First-principles data

With r2SCAN, we obtain for MnFe3SiSe2Cl2 (space group P3m1) (remark: the magnetic order is undecided) a max. atomic moment of 4.51 Bohr magnetons, a saturation magnetisation μ_0M_s of 0.76 T, an absolute spin polarisation at the Fermi level of 48 % and an energy gain of the FM state over the most stable alternative spin configuration of 0.0 meV per magnetic atom.

Calculations on Ru4SeS7 (space group Pm) with HSE06 yield a computed band-gap energy of 1.60 eV.

With LAK, we obtain for Ba24Ca47Si3P46 (space group P31m) a cell volume per atom of 31.3 Å³/atom.

Calculations on CsTlZrF8 (space group C2/c) with HSE06 yield a computed direct band gap of 4.75 eV, a computed SOC-corrected band gap of 4.76 eV, a density ρ of 6.06 g cm⁻³ and a decomposition energy (negative if stable) of 39 meV per atom.